DFT results

## cesium rubidium gold germanide CsRb5Au2Ge8 in Pmm2
PBE0@PBE results
remark: doubtful: the step to a band edge, which was taken from another method's bands, may not hold here
calculated minimum direct band gap: 2.106 eV